With r2SCAN+rVV10, we obtain for an Pd atom at an interstitial site inside a suspended 2H-MoS<sub>2</sub> monolayer (remark: a further charge may be stable) a charge state with the lowest formation energy at midgap E<sub>F</sub> of 0.00 e.
Calculations on In adatom on free-standing monolayer 2H-WSe<sub>2</sub> with r2SCAN+rVV10 yield a charge state with the lowest formation energy at midgap E<sub>F</sub> of 1 e.
Calculations on N adatom on free-standing monolayer 2H-MoSe<sub>2</sub> with rev-vdW-DF2 yield a charge state with the lowest formation energy at midgap E<sub>F</sub> of 0.00 e.
With dielectric-dependent range-separated hybrid r2SCAN, we obtain for Re on Mo's site beside a vacancy of Te in free-standing monolayer 2H-MoTe2 a charge state with the lowest formation energy at midgap E<sub>F</sub> of 0.00 e, a q<sub>max</sub> (stable charge states) of 1 e and a most negative stable charge state of -1 e.
Calculations on Cd atom occupying the B lattice site of a freestanding h-BN single layer with HSE06 hybrid DFT yield a charge state with the lowest formation energy at midgap E<sub>F</sub> of -1 e, a q<sub>max</sub> (stable charge states) of 1 e and a most negative stable charge state of -1 e.
Calculations on (NH)_S in free-standing monolayer 2H-WS<sub>2</sub> with r2SCAN+rVV10 yield a charge state with the lowest formation energy at midgap E<sub>F</sub> of 0.00 e.